At the r²SCAN level, SrAgGe (Imm2) shows a plasma frequency of 2.66 eV, a rms Fermi velocity of 4.54 ×10⁵ m/s, a resistivity times mean free path of 36.8 ×10⁻¹⁶ Ω m², a lowest plasma frequency of 2.53 eV, a highest plasma frequency of 2.77 eV and a resistivity times mean free path along best axis of 27.9 ×10⁻¹⁶ Ω m².
At the r²SCAN level, Cr3PdPt12 (P4/mmm) shows a volume of 15 Å³/atom.